vdW-DF run on SrPdRhGe2 (I-4m2), neutral Ge-on-Pd antisite, 25-atom cell, μi = μi(pure element) (remark: doubtful: it includes the strain energy of another functional's geometry) finished: defect formation enthalpy ΔHf = 1.57 eV
r2SCAN meta-GGA run on SrLaSi4 (I-4m2) finished: density of states within about 0.4 eV of the Fermi energy = 0.302 states/eV per atom
SOGGA11 run on Ag5In2Sn (Pmmm), neutral Ag-on-Sn antisite, 32-atom cell, μi = μi(pure element) (remark: doubtful: it includes the strain energy of another functional's geometry) finished: defect formation enthalpy ΔHf = -0.33 eV
DFT (PBEsol) run on Rh7Ga (Fm-3m), Zn-for-Ga substitution, on 1 of 4 sublattice sites finished: energy of substitution = 0.71 eV
r2SCAN meta-GGA run on MnRuCoGa (F-43m), Al-for-Ga substitution, on 1 of 8 sublattice sites finished: lattice parameter a = 5.840 angstrom, average distance from the impurity site to the 8 nearest atoms = 2.516 angstrom, volume change per atom = -0.079 %
DFT (PBEsol) run on WMo9Ge4Si2 (P1), neutral W-on-Mo antisite (site 2 of 8), 32-atom cell finished: density of states within about 0.4 eV of the Fermi energy = 0.638 states/eV per atom
AM05 run on Y3Pd2Al(110) surface (P4/mmm), 9.8 Å thick finished: density of states within about 0.2 eV of the Fermi energy = 0.615 states/eV per atom
DFT-LDA run on Ca4Ag2InGa (R-3m) finished: density of states within about 0.2 eV of the Fermi energy = 0.618 states/eV per atom
rVV10 run on Ta3ReSe8 (Imm2), As-for-Se substitution (site 3 of 4), 12.5% As doping finished: density of states within about 0.4 eV of the Fermi energy = 0.440 states/eV per atom
optPBE-vdW run on YIr3(100) surface (C2/m), 4.3 Å thick finished: density of states within about 0.2 eV of the Fermi energy = 1.162 states/eV per atom
HSE06 hybrid DFT run on stannite copper zinc germanium sulfide, Ti-for-Zn substitution, on 1 of 5 sublattice sites finished: calculated largest energy gap near the Fermi level = 0.981 eV; vs experiment: undoped Cu2ZnGeS4 (stannite, I-42m): band gap 2.25 eV (300 K, direct)
HISS+SOC run on IrRh2In3, (010) film, about 13 Å thick ({110} on the underlying cubic axes), with Tl for the outermost In finished: density of states within about 0.2 eV of the Fermi energy = 0.341 states/eV per atom